Computed values

PBE0-1/3 predicts that BaSrInRh3O8 in R3m (remark: doubtful: the cell and its end members may not have kept one structure) has a formation energy referenced to the R3m phases of Sr2InRh3O8 and Ba2InRh3O8 of 8.853 meV atom⁻¹.